DFT results

compound & symmetry & case & theory & remark & result \\
\hline
amorphous oxide of In and Ga in the atomic ratio 1:1 & - & O atom (neighbours Ga at 1.87 Å (which has 4 O), In at 2.04 Å (4 O), In at 2.20 Å (4 O); 2.53 Å from the defect) at an O vacancy (charge 0; the missing O was bonded to 3 In; nearest metals In at 1.8 Å, In at 2.0 Å, In at 2.0 Å, Ga at 3.2 Å and In at 3.6 Å), 1 eV broadening, energy scale calibrated to ZnO's measured peak & r²SCAN with half a core hole & not checked against measurements; a learned potential made the glass & cross section at the 1st of 3 maxima in the O K-edge NEXAFS spectrum 0.84 Mb; O K-edge XAS peak cross-section (peak 2 of 3) 0.94 Mb; O K-edge XAS peak height (absolute cross section, 3rd of 3 peaks) 0.65 Mb \\
the gas-phase dissociative electron attachment e⁻ + GeMe2I → GeMeI + CH3⁻ & - & - & PBE0-D3(BJ)//ωB97X-D3(BJ) & not checked against measurements & thermodynamic threshold energy at 0 K 1.87 eV \\
zinc-blende AlAs & F-43m & interstitial H, charge +1 & r²SCAN & rough, as an atom is too loosely held to be harmonic & on-site force constant of H along the softest direction 0.3 eV/Å²; on-site IFC of H (intermediate axis) 0.3 eV/Å²; on-site force constant of H along the stiffest direction 16.5 eV/Å² \\
amorphous form of In$_2$O$_3$ & - & O atom (bonded to 3 In at 2.06 to 2.17 Å), defect-free, quenched sample 3 & HSE06 on r²SCAN geometries & such values missed their lab check; a learned potential made the glass & electric quadrupole coupling constant C_Q of the O-17 nucleus 2.76 MHz \\
diamond cubic Si & Fd-3m & interstitial Y, charge +2, spin 1/2, about C3v symmetry, nucleus: Si with 4 Si at 2.31 to 2.35 Å, 4.86 Å from the atom with the most spin & r²SCAN on HSE06 geometries & - & Voronoi atomic spin population ρ 0.000 electrons \\
extra Al atom in organosilicate glass (SiCOH) with one methyl group to three Si & - & Fermi level at mid-gap & r²SCAN & not checked against measurements; the glass is a bond-switching model & energetically favoured charge state 1 e \\
the gas-phase dissociative electron attachment e⁻ + AlCl3(NCMe) → AlCl2(NCMe)⁻ (as loosely held pieces) + Cl & - & NCMe: acetonitrile & ωB97M-V//ωB97X-D3(BJ) & not checked against measurements & thermodynamic threshold energy at 0 K 3.30 eV \\
LaPt & Cmcm, orthorhombic & - & r²SCAN + Boltzmann transport & this method missed its lab check & a-axis electron mean free path at 295 K, ρλ/ρ$_{ph}$ 5.89 nm; b-axis electron mean free path at 295 K, ρλ/ρ$_{ph}$ 5.95 nm; electron mean free path λ along c at 295 K, from the ρλ product and the phonon-limited resistivity 6.10 nm; current-weighted electron mean free path along the a axis at 295 K 6.51 nm; λ$_e$ along b (current-weighted, T = 295 K) 6.45 nm; current-weighted average electronic mean free path in the c direction at 295 K 6.45 nm \\